[HSE06 (partly with r2SCAN force constants) + T-matrix and Boltzmann transport] zincblende gallium arsenide, Ta_Ga, defects of charge +2, ignoring scattering from mobile carriers (remark: the same calculation in r2SCAN missed its lab check on dopants that give free carriers; the defect's scattering is probably a little low; from a small supercell, whose images affect the defect strongly): defect density threshold for 10% suppression of κph at room temperature = 5.2e+18 per cm³, defect density threshold for 50% suppression of κph at room temperature = 7.6e+19 per cm³
[PBEsol (partly with r2SCAN force constants) + T-matrix and Boltzmann transport] indium gallium zinc oxide (ZnInGaO₄) (R3m), Ir_Zn, modeled as ordered, net charge +3 per defect, ignoring phonon scattering by free carriers, mean over all directions (remark: the same calculation in r2SCAN missed its lab check on dopants that give free carriers; the defect's scattering is probably a little low; the real, disordered material conducts heat much less well): defect density threshold for 10% suppression of κph at room temperature = 1.5e+19 per cm³, defect density threshold for 50% suppression of κph at room temperature = 3.2e+20 per cm³
[PBEsol (partly with r2SCAN force constants) + T-matrix and Boltzmann transport] wurtzite aluminum nitride (P6₃mc), Pd_Al, -3 charge state, excluding phonon scattering by free carriers, isotropic average (remark: the same calculation in r2SCAN missed its lab check on dopants that give free carriers; the defect's scattering is probably a little low; from a small supercell, whose images affect the defect strongly; rough, as an atom is too loosely held to be harmonic): defect density threshold for 10% suppression of κph at room temperature = 2.9e+18 per cm³, defect density threshold for 50% suppression of κph at room temperature = 3.7e+19 per cm³
[HSE06 (partly with r2SCAN force constants) + T-matrix and Boltzmann transport] zinc-blende ZnSe (F-43m), Si on Zn's site, charge +2, no free-carrier scattering (remark: the same calculation in r2SCAN missed its lab check on dopants that give free carriers; the defect's scattering is probably a little low): defect density threshold for 10% suppression of κph at room temperature = 2.3e+19 per cm³, defect density threshold for 50% suppression of κph at room temperature = 4.2e+20 per cm³
[HSE06 (partly with r2SCAN force constants) + T-matrix and Boltzmann transport] cubic BAs (F-43m), Na on B's site, charge -2, Na relaxed off the site, like an interstitial beside a vacancy, no free-carrier scattering (remark: the same calculation in r2SCAN missed its lab check on dopants that give free carriers; from a small supercell, whose images affect the defect strongly; rough, as a distortion around the defect is nearly unstable): defect density threshold for 10% suppression of κph at room temperature = 2.5e+17 per cm³, defect density threshold for 50% suppression of κph at room temperature = 2.5e+18 per cm³
[r2SCAN + T-matrix and Boltzmann transport] zincblende GeSi (F-43m), substitutional Er impurity at the Ge site, ordered model, charge +1, Er relaxed off the site, no free-carrier scattering (remark: this method missed its lab check on dopants that give free carriers; the real, disordered material conducts heat much less well; sensitive to a small gap between the defect's levels): defect density threshold for 10% suppression of κph at room temperature = 7.3e+17 per cm³, defect density threshold for 50% suppression of κph at room temperature = 1.4e+19 per cm³
[r2SCAN + T-matrix and Boltzmann transport] 4H-silicon carbide, Ta_C, 4H, C(k) site, q = +2, 1 unpaired electron, off-center Ta, phonon-carrier scattering neglected, directionally averaged (remark: this method missed its lab check on dopants that give free carriers; the defect's scattering is probably a little low; leaves out scattering by the defect's spin or reorientation): defect density threshold for 10% suppression of κph at room temperature = 8.9e+17 per cm³, defect density threshold for 50% suppression of κph at room temperature = 1.6e+19 per cm³
[r2SCAN + T-matrix and Boltzmann transport] diamond-cubic Ge (Fd-3m), Co on Ge's site, neutral, 1 unpaired electron (remark: this method missed its lab check; leaves out scattering by the defect's spin or reorientation): defect density threshold for 10% suppression of κph at room temperature = 7.8e+18 per cm³, defect density threshold for 50% suppression of κph at room temperature = 1.4e+20 per cm³
[HSE06 (partly with r2SCAN force constants) + T-matrix and Boltzmann transport] wurtzite indium nitride (P6₃mc), Ti_In, +1 charge state, excluding phonon scattering by free carriers, isotropic average (remark: the same calculation in r2SCAN missed its lab check on dopants that give free carriers; the defect's scattering is probably a little low; from a small supercell, whose images affect the defect strongly): defect density threshold for 10% suppression of κph at room temperature = 6.6e+18 per cm³, defect density threshold for 50% suppression of κph at room temperature = 1.5e+20 per cm³
[PBEsol (partly with r2SCAN force constants) + T-matrix and Boltzmann transport] β-silicon nitride (P6₃/m), Zn_Si, charge state 0, 2 unpaired spins, isotropic average (remark: the same calculation in r2SCAN missed its lab check; leaves out scattering by the defect's spin or reorientation; may not be converged in the phonon mesh; this method makes the pure crystal's conductivity far too high; a defect's relative effect may be much too large; the force constants are rough; sensitive to a small gap between the defect's levels): defect density threshold for 10% suppression of κph at room temperature = 2.5e+18 per cm³, defect density threshold for 50% suppression of κph at room temperature = 3.6e+19 per cm³
[PBEsol (partly with r2SCAN force constants) + T-matrix and Boltzmann transport] monoclinic HfO2 (P21/c), Ni on Hf's site, charge -2, 2 unpaired electrons, no free-carrier scattering, averaged over directions (remark: the same calculation in r2SCAN missed its lab check on dopants that give free carriers; the defect's scattering is probably a little low; leaves out scattering by the defect's spin or reorientation; the host's anharmonic force constants fit less well than usual): defect density threshold for 10% suppression of κph at room temperature = 4.4e+19 per cm³, defect density threshold for 50% suppression of κph at room temperature = 6.7e+20 per cm³
[PBEsol (partly with r2SCAN force constants) + T-matrix and Boltzmann transport] cubic diamond (carbon), W_C, charge state +2, off-center W, free-carrier scattering neglected (remark: the same calculation in r2SCAN missed its lab check on dopants that give free carriers; from a small supercell, whose images affect the defect strongly): defect density threshold for 10% suppression of κph at room temperature = 7.1e+17 per cm³, defect density threshold for 50% suppression of κph at room temperature = 1.1e+19 per cm³
[r2SCAN + T-matrix and Boltzmann transport] ZnTe (F-43m), Al on Zn's site, charge +1, no free-carrier scattering (remark: this method missed its lab check on dopants that give free carriers; the defect's scattering is probably a little low): defect density threshold for 10% suppression of κph at room temperature = 1e+20 per cm³
[PBEsol (partly with r2SCAN force constants) + T-matrix and Boltzmann transport] wurtzite gallium nitride, Pb_Ga, -1 charge state, excluding phonon scattering by free carriers, isotropic average (remark: the same calculation in r2SCAN missed its lab check on dopants that give free carriers; the defect's scattering is probably a little low): defect density threshold for 10% suppression of κph at room temperature = 1.6e+18 per cm³, defect density threshold for 50% suppression of κph at room temperature = 3.6e+19 per cm³
[r2SCAN + T-matrix and Boltzmann transport] magnesium oxide (MgO) (Fm3̄m), As_Mg, charge-neutral, 1 unpaired spin (remark: this method missed its lab check; leaves out scattering by the defect's spin or reorientation): defect density threshold for 10% suppression of κph at room temperature = 1.6e+19 per cm³, defect density threshold for 50% suppression of κph at room temperature = 2.4e+20 per cm³
[HSE06 (partly with r2SCAN force constants) + T-matrix and Boltzmann transport] zinc-blende AlAs (F-43m), Ta on Al's site, charge +2, no free-carrier scattering (remark: the same calculation in r2SCAN missed its lab check on dopants that give free carriers; the defect's scattering is probably a little low; from a small supercell, whose images affect the defect strongly): defect density threshold for 10% suppression of κph at room temperature = 1.4e+18 per cm³, defect density threshold for 50% suppression of κph at room temperature = 2.1e+19 per cm³
[HSE06 (partly with r2SCAN force constants) + T-matrix and Boltzmann transport] c-indium oxide, B_In, B displaced from the C2 In site on relaxation, q = +2, without phonon-carrier scattering (remark: the same calculation in r2SCAN missed its lab check on dopants that give free carriers; the defect's scattering is probably a little low): defect density threshold for 10% suppression of κph at room temperature = 2.4e+19 per cm³, defect density threshold for 50% suppression of κph at room temperature = 4.5e+20 per cm³
[PBEsol (partly with r2SCAN force constants) + T-matrix and Boltzmann transport] zincblende indium phosphide, Cᵢ, charge-neutral, N↑ − N↓ = 2 (remark: the same calculation in r2SCAN missed its lab check; leaves out scattering by the defect's spin or reorientation): defect density threshold for 10% suppression of κph at room temperature = 1.7e+18 per cm³, defect density threshold for 50% suppression of κph at room temperature = 3.9e+19 per cm³
[PBEsol (partly with r2SCAN force constants) + T-matrix and Boltzmann transport] alpha-alumina, Zr_Al, charge state 0, 1 unpaired electron, isotropic average (remark: the same calculation in r2SCAN missed its lab check; leaves out scattering by the defect's spin or reorientation; sensitive to a small gap between the defect's levels): defect density threshold for 10% suppression of κph at room temperature = 1.8e+19 per cm³, defect density threshold for 50% suppression of κph at room temperature = 3.2e+20 per cm³